Calculated properties

formula  space group  theory  result
vanadium platinum germanide V$_{12}$PtGe$_3$  Pmmm, orthorhombic  r2SCAN meta-GGA  platinum electric field gradient (V$_{zz}$) -4.90 ×10²¹ V/m²; Pt-site field-gradient asymmetry parameter 0.25
IrNb$_3$P$_6$O$_{24}$  R3, rhombohedral  r2SCAN meta-GGA  iridium electric field gradient (V$_{zz}$) -0.22 ×10²¹ V/m²; Ir-site field-gradient asymmetry parameter 0.00; absolute value of eQV_zz/h at the iridium nucleus 4.40 MHz; highest nuclear quadrupole resonance frequency of iridium 2.20 MHz
YScAu$_2$ intermetallic  P4/mmm, tetragonal  r2SCAN meta-GGA  gold electric field gradient (V$_{zz}$) -7.91 ×10²¹ V/m²; Au-site field-gradient asymmetry parameter 0.00; absolute value of eQV_zz/h at the gold nucleus 105 MHz; highest nuclear quadrupole resonance frequency of gold 52.3 MHz
TaPdPt intermetallic  Ama2, orthorhombic  r2SCAN meta-GGA  tantalum electric field gradient (V$_{zz}$) -4.84 ×10²¹ V/m²; absolute value of eQV_zz/h at the tantalum nucleus 371 MHz; highest nuclear quadrupole resonance frequency of tantalum 79.5 MHz
potassium platinum germanide KPt$_4$Ge$_4$  I422, tetragonal  r2SCAN meta-GGA  platinum electric field gradient (V$_{zz}$) 26.7 ×10²¹ V/m²; Pt-site field-gradient asymmetry parameter 0.22
yttrium iridium telluride Y$_6$IrTe$_2$  P$\bar{6}$2m, hexagonal  r²SCAN+rVV10  iridium electric field gradient (V$_{zz}$) 25.1 ×10²¹ V/m²; Ir-site field-gradient asymmetry parameter 0.00; absolute value of eQV_zz/h at the iridium nucleus 496 MHz; highest nuclear quadrupole resonance frequency of iridium 248 MHz
Ta$_3$Pd$_7$Au$_2$ intermetallic  I4/mmm, tetragonal  r2SCAN meta-GGA  gold electric field gradient (V$_{zz}$) -5.20 ×10²¹ V/m²; Au-site field-gradient asymmetry parameter 0.00; absolute value of eQV_zz/h at the gold nucleus 68.7 MHz; highest nuclear quadrupole resonance frequency of gold 34.4 MHz
RaYAuSe3  Cmcm  r²SCAN+rVV10  radium electric field gradient (V$_{zz}$) -5.46 ×10²¹ V/m²; gold electric field gradient (V$_{zz}$) -8.33 ×10²¹ V/m²; Au-site field-gradient asymmetry parameter 0.75
Co5Pt4  I4/mmm  r2SCAN meta-GGA  platinum electric field gradient (V$_{zz}$) -4.04 ×10²¹ V/m²; Pt-site field-gradient asymmetry parameter 0.93
Ti2Pd3Pt3  P63/mmc  r2SCAN meta-GGA  platinum electric field gradient (V$_{zz}$) 9.15 ×10²¹ V/m²; Pt-site field-gradient asymmetry parameter 0.22
Sr$_3$Pt$_2$Ga$_9$ intermetallic  Immm, orthorhombic  r2SCAN meta-GGA  platinum electric field gradient (V$_{zz}$) 13.3 ×10²¹ V/m²; Pt-site field-gradient asymmetry parameter 0.24
CaPtSi2  Cmcm  r2SCAN meta-GGA  platinum electric field gradient (V$_{zz}$) -19.2 ×10²¹ V/m²; Pt-site field-gradient asymmetry parameter 0.67
La2Pt2Au3  C2/m  r2SCAN meta-GGA  platinum electric field gradient (V$_{zz}$) 30.0 ×10²¹ V/m²; Pt-site field-gradient asymmetry parameter 0.70
Ra2Au  Pnnm  r2SCAN meta-GGA  gold electric field gradient (V$_{zz}$) -1.70 ×10²¹ V/m²; Au-site field-gradient asymmetry parameter 0.26; absolute value of eQV_zz/h at the gold nucleus 22.4 MHz; highest nuclear quadrupole resonance frequency of gold 11.3 MHz
C$_8$H$_6$Br$_2$HgN$_4$  P2$_1$/c, monoclinic  r²SCAN+rVV10  mercury electric field gradient (V$_{zz}$) -34.9 ×10²¹ V/m²; Hg-site field-gradient asymmetry parameter 0.68; absolute value of eQV_zz/h at the mercury nucleus 327 MHz; highest nuclear quadrupole resonance frequency of mercury 176 MHz
Ni$_3$Pd$_2$Pt intermetallic  P$\bar{1}$, triclinic  r2SCAN meta-GGA  platinum electric field gradient (V$_{zz}$) -2.65 ×10²¹ V/m²; Pt-site field-gradient asymmetry parameter 0.46
C$_{14}$H$_{15}$Cl$_2$HgN$_3$  P$\bar{1}$, triclinic  r²SCAN+rVV10  mercury electric field gradient (V$_{zz}$) -44.2 ×10²¹ V/m²; Hg-site field-gradient asymmetry parameter 0.23; absolute value of eQV_zz/h at the mercury nucleus 413 MHz; highest nuclear quadrupole resonance frequency of mercury 209 MHz
Zr$_2$Fe$_3$Ir intermetallic  R$\bar{3}$m, rhombohedral  r2SCAN meta-GGA  iridium electric field gradient (V$_{zz}$) -19.8 ×10²¹ V/m²; Ir-site field-gradient asymmetry parameter 0.00; absolute value of eQV_zz/h at the iridium nucleus 390 MHz; highest nuclear quadrupole resonance frequency of iridium 195 MHz
titanium iridium arsenide Ti$_6$IrAs$_2$  P$\bar{6}$2m, hexagonal  r2SCAN meta-GGA  iridium electric field gradient (V$_{zz}$) 44.6 ×10²¹ V/m²; Ir-site field-gradient asymmetry parameter 0.01; absolute value of eQV_zz/h at the iridium nucleus 879 MHz; highest nuclear quadrupole resonance frequency of iridium 440 MHz
copper gold silicide Cu$_2$AuSi  Pmmm, orthorhombic  r2SCAN meta-GGA  gold electric field gradient (V$_{zz}$) 2.79 ×10²¹ V/m²; Au-site field-gradient asymmetry parameter 0.82
Ni$_8$Rh$_6$Pt intermetallic  P$\bar{1}$, triclinic  r2SCAN meta-GGA  platinum electric field gradient (V$_{zz}$) 5.61 ×10²¹ V/m²; Pt-site field-gradient asymmetry parameter 0.31
CoRuIr  Imm2  r2SCAN meta-GGA  iridium electric field gradient (V$_{zz}$) -6.00 ×10²¹ V/m²; Ir-site field-gradient asymmetry parameter 0.25; absolute value of eQV_zz/h at the iridium nucleus 118 MHz; highest nuclear quadrupole resonance frequency of iridium 59.8 MHz
barium platinum tin silicide BaPtSnSi$_2$  I4mm, tetragonal  r2SCAN meta-GGA  platinum electric field gradient (V$_{zz}$) 5.06 ×10²¹ V/m²; Pt-site field-gradient asymmetry parameter 0.00
ScIr2Al  P4/mmm  r2SCAN meta-GGA  iridium electric field gradient (V$_{zz}$) -9.34 ×10²¹ V/m²; Ir-site field-gradient asymmetry parameter 0.08
CrNiRhIr intermetallic  Pmm2, orthorhombic  r2SCAN meta-GGA  iridium electric field gradient (V$_{zz}$) 10.3 ×10²¹ V/m²; Ir-site field-gradient asymmetry parameter 0.26
SrAu2  I41/amd  r2SCAN meta-GGA  gold electric field gradient (V$_{zz}$) 30.4 ×10²¹ V/m²; Au-site field-gradient asymmetry parameter 0.60
ScMnGa$_4$ intermetallic  Pmma, orthorhombic  r2SCAN meta-GGA  scandium electric field gradient (V$_{zz}$) 0.15 ×10²¹ V/m²; Sc-site field-gradient asymmetry parameter 0.03; absolute value of eQV_zz/h at the scandium nucleus 0.800 MHz; highest nuclear quadrupole resonance frequency of scandium 0.171 MHz; manganese electric field gradient (V$_{zz}$) 2.08 ×10²¹ V/m²; Mn-site field-gradient asymmetry parameter 0.75
Co$_2$Pd$_2$Pt$_5$ intermetallic  P$\bar{1}$, triclinic  r2SCAN meta-GGA  cobalt electric field gradient (V$_{zz}$) -4.40 ×10²¹ V/m²; Co-site field-gradient asymmetry parameter 0.15; absolute value of eQV_zz/h at the cobalt nucleus 44.7 MHz; highest nuclear quadrupole resonance frequency of cobalt 9.56 MHz; palladium electric field gradient (V$_{zz}$) 1.16 ×10²¹ V/m²
La$_4$RhCu intermetallic  P2$_1$/m, monoclinic  r2SCAN meta-GGA  rhodium electric field gradient (V$_{zz}$) -10.7 ×10²¹ V/m²; Rh-site field-gradient asymmetry parameter 0.75; copper electric field gradient (V$_{zz}$) 5.40 ×10²¹ V/m²; Cu-site field-gradient asymmetry parameter 0.32; absolute value of eQV_zz/h at the copper nucleus 28.7 MHz; highest nuclear quadrupole resonance frequency of copper 14.6 MHz
Rb2NpS2Cl2  I4/mmm  r²SCAN+rVV10  rubidium electric field gradient (V$_{zz}$) -2.26 ×10²¹ V/m²; Rb-site field-gradient asymmetry parameter 0.00; absolute value of eQV_zz/h at the rubidium nucleus 7.28 MHz; highest nuclear quadrupole resonance frequency of rubidium 3.64 MHz; sulfur electric field gradient (V$_{zz}$) 1.05 ×10²¹ V/m²; S-site field-gradient asymmetry parameter 0.02
Sr2AuZn3Sn4  P-4m2  r2SCAN meta-GGA  gold electric field gradient (V$_{zz}$) -9.28 ×10²¹ V/m²; Au-site field-gradient asymmetry parameter 0.00
La2AlSi  P21/m  r2SCAN meta-GGA  aluminum electric field gradient (V$_{zz}$) 1.58 ×10²¹ V/m²; Al-site field-gradient asymmetry parameter 0.81; absolute value of eQV_zz/h at the aluminum nucleus 5.58 MHz; highest nuclear quadrupole resonance frequency of aluminum 1.52 MHz; silicon electric field gradient (V$_{zz}$) -0.97 ×10²¹ V/m²; Si-site field-gradient asymmetry parameter 0.62